Simulation summary

| Crystal | Space group | Case | Theory | Remark | Result |
|---|---|---|---|---|---|
| Mn₂FeAl₃ | P4/mmm | (001) plane strained biaxially by +2% | PBEsol | - | density of states within about 0.4 eV of the Fermi level 0.912 states/eV per atom; largest spin moment on one atom 2.080 μB; magnetocrystalline anisotropy (positive for an easy axis) 0.072 meV/atom; magnetocrystalline anisotropy per volume (positive for an easy axis) 0.935 MJ/m³; orbital moment of the most magnetic element 0.044 μB; mean in-plane stress, positive in tension 4.013 GPa |
| NiAs-type BaO | P63/mmc | -2.4% biaxial strain in the (11-20) plane | r2SCAN | - | volume 20.0 Å³ per atom |
| P₄S₉ | P2₁/c | - | HSE06+D3(BJ) | - | calculated smallest direct gap 3.506 eV |
| ZrPtS₃Se | Pm | - | G0W0+BSE | - | median energy of the optical transitions 4.288 eV |
| Ba₂Pt₃CuSn₄ | P4̄m2 | +3% [001] uniaxial strain | HISS+SOC | - | calculated band gap 0.00 eV |
| ordered BiPSe₂Te₀.₂₅S₀.₇₅ | Pm | - | PET-MAD-S 1.6+D3(BJ) (machine-learned potential) | - | volume 25.9 Å³ per atom |
| InGa₄AlN₆ | P3 | -1.5% [0001] uniaxial strain | LDA | - | volume 11.7 Å³ per atom |
| Lu4CO3 | Cmmm | -4.5% biaxial strain in the (001) plane | r2SCAN-L | - | density of states within about 0.2 eV of the Fermi level 0.240 states/eV per atom |
| Pt2NiAl3 | Ibam | - | LAK | - | density of states within about 0.4 eV of the Fermi level 0.505 states/eV per atom; energy relative to the P-4m2 order 9.331 meV/atom |
| ordered Ca₂Sn₀.₅Si₀.₅O₄ | Cmmm | - | WC | doubtful: it includes the strain energy of another functional's geometry | formation energy -2.71 eV per atom |
| ordered Hg₀.₂Zn₀.₄Cd₀.₄S₀.₂Te₀.₈ | P1 | - | r2SCAN | - | volume 30.2 Å³ per atom |
| BaScSnF | P4/nmm | - | SevenNet-0 (machine-learned potential) | doubtful: it relaxed to a cell whose proportions differ from the given one's by over 8% | bulk modulus 54 GPa |
| Mn2RuSn | F-43m | spins up-down-up-down | r2SCAN | - | density of states within about 0.4 eV of the Fermi level 0.585 states/eV per atom; largest spin moment on one atom 3.843 μB |
| Zr₃PtS₈ | P3̄m1 | - | rev-vdW-DF2 | - | formation energy -1.40 eV per atom |
| TaNbO₅ | Pm | (001) plane strained biaxially by +2.4% | GW (G₀W₀@PBE) | - | calculated band gap 2.54 eV |
| Ag₃NO₃Se | R3c | +1.5% [11̄00] uniaxial strain | vdW-DF3-opt1 | - | calculated band gap 0.62 eV |
| CoNiCu₆ | P4/mmm | - | r2SCAN | - | density of states within about 0.2 eV of the Fermi level 0.440 states/eV per atom; spin polarisation near the Fermi level -23.80 %; largest spin moment on one atom 1.858 μB |
| CuZn2AlTe4 | C2 | - | r2SCAN | - | energy relative to the I-42m order 1.380 meV/atom |
| NaNbWO₆ | P4̄2₁m | +1% biaxial strain parallel to (001), zero out-of-plane strain | DD-RSH-CAM | - | calculated band gap 4.94 eV |
| Ni5Au2Sb | I4/mmm | - | PBEsol | - | density of states within about 0.2 eV of the Fermi level 0.716 states/eV per atom; shear modulus (Hill average) 55.68 GPa; Young's modulus (Hill average) 152.6 GPa; elastic constant C11 270.4 GPa; elastic constant C12 135.4 GPa; elastic constant C13 182.4 GPa |
| Tl₂S₅ | C2/m | at the lattice parameters of Tl₂Se₅ | PBEsol | - | hole mass (harmonic mean over directions) 0.448 m_e |
| Ta₅Cu | C2/m | - | SOGGA11 | doubtful: it includes the strain energy of another functional's geometry | formation energy 0.17 eV per atom |
| BaCe₂O₄ | Cmcm | - | MACE-MPA-0 (machine-learned potential) | - | bulk modulus 89 GPa |
| Sr₂LuIn₃O₈ | R3̄m | - | HSE06 | - | formation energy -2.33 eV per atom |